Calculated properties

TlGaCl4 in I-42m by r2SCAN+rVV10 => density 3.77 g/cm^3, decomposition energy (negative if stable) 8 meV atom⁻¹, atomization energy per atom 3.17 eV per atom
monoclinic lithium metazirconate by r2SCAN+rVV10 => density 4.24 g/cm^3, decomposition energy (negative if stable) -22 meV atom⁻¹, atomization energy per atom 5.96 eV per atom; vs experiment: density = 4150 kg/m³ (298 K, theoretical density)
PbSb2F14 in P-1 by r2SCAN+rVV10 => density 4.40 g/cm^3, decomposition energy (negative if stable) 24 meV atom⁻¹, atomization energy per atom 3.56 eV per atom
Ba3CaNd8Pd4O20 in I4 by r²SCAN => density 7.26 g/cm^3, decomposition energy (negative if stable) 34 meV atom⁻¹
RbY(SeO3)Cl2 in P-1 by r²SCAN => density 3.19 g/cm^3, decomposition energy (negative if stable) -1 meV atom⁻¹, atomization energy per atom 4.54 eV per atom
Rb2PdH6 in Fm-3m by r²SCAN => density 3.04 g/cm^3, decomposition energy (negative if stable) -18 meV atom⁻¹, atomization energy per atom 2.46 eV per atom
beryllium tungstate in I-4 by rev-vdW-DF2 => density 3.66 g/cm^3, decomposition energy (negative if stable) 67 meV atom⁻¹
Ti4MoSiSb2 in I4/mcm by r²SCAN => density 6.79 g/cm^3, decomposition energy (negative if stable) 41 meV atom⁻¹, atomization energy per atom 4.84 eV per atom, electronic DOS g(EF) 0.72 per eV per atom